Computed values

Calculations on the gas-phase dissociative ionization e⁻ + AlMe2(NHMe) → AlMe2 + NHMe⁺ (rearranged) + 2 e⁻ with PBE0-D3(BJ)//ωB97X-D3(BJ) (remark: not checked against measurements) yield a thermochemical reaction threshold ΔE(0 K) of 10.22 eV.
With HSE06 ΔSCF, we obtain for a Hf atom (bonded to 7 O at 2.00 to 2.22 Å; 2.6 Å from the defect's centre; 1.5 Å into the monoclinic HfO2 from the interface) at interstitial H (charge +1; 0.4 Å into the amorphous SiO2 from the interface) in a stack of layer of (001)-oriented m-HfO₂ with an amorphous SiO₂ underlayer (remark: atoms' shifts narrowly missed their lab check; one small model of the interface; the frozen core made Hf's shifts 21% too large in test molecules) a Hf 4f BE shift vs. the mean BE inside defect-free m-HfO₂ of 0.54 eV.
Calculations on the gas-phase reaction [La(nPr)3]2 → 2 La(nPr)3 with a collision-limit estimate on PBE0-D3(BJ) (remark: not checked against measurements) yield a log10 of the upper limit to the high-pressure-limit rate constant (s⁻¹) at 200 °C of -0.2, a log10 of the upper limit to the high-pressure-limit rate constant (s⁻¹) at 300 °C of 3.2 and a log10 of the upper limit to the high-pressure-limit rate constant (s⁻¹) at 400 °C of 5.5.
Calculations on SiF4 adsorbed on chlorinated monoclinic HfO2(-111), with 2.3 terminal Cl and 6.9 bridging Cl per nm² (coverage 0.76 per nm², intact) with HSE06-D3//r²SCAN+rVV10 (remark: not checked against measurements) yield an E_ads (negative for stable adsorption) of -0.31 eV.
Calculations on the water-solvated [AuCl₂(OH)(H₂O)] complex (singlet with a square-planar ligand arrangement) with ωB97M-V/SMD//B3LYP-D4 with no outer waters yield a partial charge on Au from IAO population analysis of 1.30 e, an average intrinsic atomic orbital (IAO) charge per Cl ligand of -0.53 e, an IAO fragment charge of the hydroxido ligand of -0.45 e, a total IAO partial charge of the H₂O ligand of 0.21 e and a charge of the most positive hydrogen atom in the intrinsic atomic orbital basis of 0.459 e.
With RPBE, we obtain for monoclinic Al₈Mo₃ (space group C2/m, No. 12) (beta = 101°) (remark: not checked against measurements) an unbound Schottky defect formation energy per f.u. of 20.07 eV, an antisite pair formation energy (non-interacting defects) of 3.46 eV, an Al Frenkel defect formation energy per pair, non-interacting limit of 5.56 eV and a Mo Frenkel defect formation energy per pair, non-interacting limit of 6.82 eV.
With r²SCAN on r²SCAN+rVV10 geometries, we obtain for the adsorbed product of the step HfCl4 → HfCl3* + Cl* on clean monoclinic ZrO₂(-111) surface (surface coverage 0.75 nm⁻²) (remark: the product may have lower forms) an adsorbate-induced VL shift vs. the surface before adsorption of 0.63 eV.
Calculations on charge-compensated Sc-doped tetragonal ZrO₂ (P42/nmc) with Sc on 6.25% of cation sites and vacancies on 1.56% of O sites (lattice-matched to the polar phase's (001) plane under +1% biaxial strain, own minimum-energy orientation, cation disorder from a single Zr₃₀Sc₂O₆₃ SQS) with r²SCAN+rVV10 (remark: this method missed its lab check) yield an energy difference from the polar Pca2_1 film, E − E_film(Pca2_1) of 24.2 meV per formula unit.
With r²SCAN with semicore states, we obtain for an O atom (bonded to 3 In and 1 Ga at 1.96 to 2.27 Å) in amorphous In-Ga oxide (In:Ga = 2:1) (defect-free, quenched sample 2) (remark: such values missed their lab check; a learned potential made the glass) a ¹⁷O quadrupole coupling constant (C_Q) of -2.40 MHz.
With r²SCAN-D4/SMD//B3LYP-D4, we obtain for the HBr + In(OH)₂(SbH₂)(H₂O) reaction yielding InBr(OH)₂(H₂O) + SbH₃ in water (undissociated solutes at 1 mol L⁻¹ in pure water, no explicit solvent molecules) (remark: checked against only a few measurements) a ΔrG(25 °C) of -46.9 kJ/mol.
Calculations on Bᵢ in cubic Mo (space group Im-3m, No. 229) (P_B₂H₆ = P_H₂ = 1 bar, solid solution only, compounds not considered) with PBEsol on rescaled r²SCAN geometries (remark: the same calculation in r2SCAN missed its lab check on heats of solution; beyond the dilute limit, so only a formal value) yield a log10 of the equilibrium concentration of dissolved B in atoms per host atom at 800 °C of -1.7.
Calculations on a loss peak (mostly the N-H stretch of weakly hydrogen-bonded NH bonded to two Si) in the infrared difference spectrum (after less before, reacting groups only, field normal to the surface, 20 cm-1 line width) of the step N-H* + MoF6 → N-MoF5* + HF on β-Si₃N₄(0001) with 6.0 NH₂/nm² and 6.0 NH/nm² (cell area 1.5 nm²) with r²SCAN+rVV10 (remark: not checked against measurements; the product may have lower forms) yield a decrease in IR intensity per cell (single-line equivalent, matched by peak height) of 22 km/mol.
With transition-state theory on RPBE//r²SCAN+rVV10, we obtain for the etch step (*NH)2(*O)Si(OH) + HF(g) → (*NH)2(*O)SiF + H2O(g) (HF replacing OH) on amorphous Si2N2O with 1.7 NH2, 3.4 OH and 3.4 NH per nm² (at the Si that starts bonded to O at 1.62, O at 1.66, N at 1.70 and N at 1.73 Å, whose 1.62 Å bond breaks, 1.18 nm² cell) (remark: r2SCAN+rVV10 missed its lab check on barriers; its edge-sharing tetrahedra may be unusually reactive; one patch of a glass that a learned potential made; one site of one small amorphous model; the surface is metastable, as it has a lower form) a log base 10 of the number of barrier crossings per second per open site from the gas at 25 °C and 1 Torr of -16.6, a log base 10 of the number of barrier crossings per second per open site from the gas at 250 °C and 1 Torr of -8.5, a log base 10 of the number of barrier crossings per second per open site from the gas at 600 °C and 1 Torr of -4.1, a decadic logarithm of the barrier-crossing rate constant in s⁻¹ from the adsorbed state at 25 °C of -10.5 and a decadic logarithm of the barrier-crossing rate constant in s⁻¹ from the adsorbed state at 250 °C of -0.7.
With harmonic transition-state theory on optB88-vdW//rev-vdW-DF2, we obtain for the CHCNCH* fragmentation step giving CHNC* + CH* on an Ir(111) slab (remark: the same calculation in rev-vdW-DF2 missed its lab check on barriers) a log10 of the rate constant of the forward reaction in s⁻¹ at 200 °C of 0.4, a log10 of the rate constant of the forward reaction in s⁻¹ at 300 °C of 2.6, a log10 of the rate constant of the forward reaction in s⁻¹ at 400 °C of 4.2 and a log10 of the reverse reaction rate per site in s⁻¹ at unit coverages and 300 °C of 2.7.
With r²SCAN with HSE06 band edges, we obtain for Ga on C's site in 4H-SiC (space group P63mc) (on the 2b site with 4 Si neighbours at a mean 1.88 Å) (remark: this method missed its lab check on levels) a zero-phonon transition energy for hole capture by the q = -1 defect of 1.80 eV, a structural relaxation energy after a defect of charge -1 captures a hole of 0.34 eV, an average phonon energy for hole capture in charge state -1 of 81 meV, a lower limit on the Huang–Rhys factor for hole capture by a center of charge -1 of 4.2, a classical barrier ΔEb for non-radiative hole capture in the -1 charge state of 1.58 eV and a PL FWHM (300 K, hole capture, initial charge -1) of 0.41 eV.
Calculations on a C atom (in C2H5; bonded to 2 H and C, and to Al of the surface) of reacted ZnEt2 (split into C2H5Zn (on Al) and C2H5 (on Al)) on pristine Al(111) (surface coverage 0.91 nm⁻²) with r²SCAN+rVV10 (remark: other products may be lower) yield a C-H bond distance of 1.10 Å, a length of the C–C bond of 1.53 Å, a bond length between adsorbate C and surface Al of 2.02 Å and a vertical position with respect to the top non-H surface atom prior to adsorption of 2.6 Å.
Calculations on tetragonal LuNi₂Si₂ (space group I4/mmm, No. 139) (monocrystalline, zero surface specularity, mean over crystallographic orientations) with PBEsol + a Boltzmann size-effect model (remark: not checked against measurements; its bulk resistivity comes from a calculation that missed its lab check) yield a line resistivity at 295 K (5 nm CD, aspect ratio 1) of 37.3 uOhm cm, a line resistivity at 295 K (10 nm CD, aspect ratio 1) of 27.0 uOhm cm, a line resistivity at 295 K (20 nm CD, aspect ratio 1) of 21.8 uOhm cm and a line resistivity at 295 K (50 nm CD, aspect ratio 1) of 18.7 uOhm cm.
With rev-vdW-DF2, we obtain for O2 adsorbed on Ru(0001) precovered with 1.9 chd per nm² (1.59 nm² cell, chd: 1,3-cyclohexadiene) (remark: an adsorbed state may be short-lived; only a state on top of the layer, and a chemisorbed one may have been missed) an intra-adsorbate O–O bond length of 1.25 Å.
With ωB97M-V/SMD//B3LYP-D4 with 12 explicit outer waters plus a DLPNO-CCSD(T) correction found without them, we obtain for the complexation of aqueous [Si(OH)₄] by C₆H₆O₃ to form [Si(C₆H₅O₃)(OH)₃] with loss of H₂O (ligand, in any protonation state: maltolate) (remark: not checked against measurements, and ωB97M-V/SMD's mean absolute error on binding constants is 1.8 log units) a decimal logarithm of the equilibrium constant K at 25 °C of -2.1.
With r²SCAN with HSE06 band edges, we obtain for Liᵢ in c-BP (remark: a lower state may be missing) a highest stable charge state of 1 e and a minimum stable charge state of 0.00 e.
With optB88-vdW//r²SCAN+rVV10, we obtain for the reaction Si2Cl6 → SiCl3* + SiCl3* on bare TiN(100) (1.16 nm² cell) (remark: r2SCAN+rVV10 missed its lab check on barriers) an ETS − E(separated reactants) of -2.56 eV.
Calculations on polar orthorhombic (Pca21) ZrO2 with Te on 3.12% of the cation sites (stress-free, one quasi-random Zr31TeO64 cell, single domain, axis 1 the long one and 3 along the polarization as counted from fluorite) with PBEsol (remark: not checked against measurements) yield a C11 of 359 GPa, a C22 of 367 GPa, a C33 of 356 GPa, a C23 of 124 GPa, a C13 of 112 GPa and a C12 of 145 GPa.
Calculations on a Zn atom (neighbours O at 1.92, 2.03 and 2.18 Å; H at 1.67 Å; nearest metal Zn at 3.07 Å; 1.67 Å from the defect) at interstitial H (charge -1; as H on metal; nearest metals Zn at 1.7 Å, Zn at 1.7 Å, In at 2.6 Å, Ga at 3.3 Å and Zn at 3.3 Å) in am-InGaZnO₄ with LAK ΔSCF on r²SCAN geometries (remark: not checked against measurements; a learned potential made the glass; usually not the lowest form at this charge; without the cell's charged background, about 0.2 eV higher per unit of positive charge) yield an EB(Zn 2p) − ⟨EB(Zn 2p, defect-free film)⟩ of 0.06 eV.
Calculations on the aqueous reaction CH3C(O)OOH + H15FOSi10 (SMILES O[Si]1(F)[SiH]2[SiH2][SiH]3[SiH2][SiH]([SiH2]2)[SiH2][SiH]1[SiH2]3) → CH3COOH + H15FO2Si10 (SMILES O[Si]1(F)O[SiH]2[SiH2][SiH]3[SiH2][SiH]([SiH2]2)[SiH2][SiH]1[SiH2]3) (undissociated molecules at 1 mol/L in pure water, no explicit solvent) with LC-ωPBE-D3(BJ)/SMD//B3LYP-D4 (remark: checked against only a few measurements) yield a ΔrG(25 °C) of -510.2 kJ/mol.